Simulation summary

PBEsol, quasi-harmonic to first order gives β-ZrSi [Cmcm] a mean linear thermal expansivity at 300 K calculated with the PBEsol functional of 7.3 ppm/°C, a PBEsol mean coefficient of linear thermal expansion (CLTE) between 300 and 1000 K of 8.0 ppm/°C and an average Grüneisen parameter at 300 K (PBEsol) of 1.54. Measurements on ZrSi (phase not stated) find a linear thermal expansion coefficient of 8.3 10⁻⁶/K.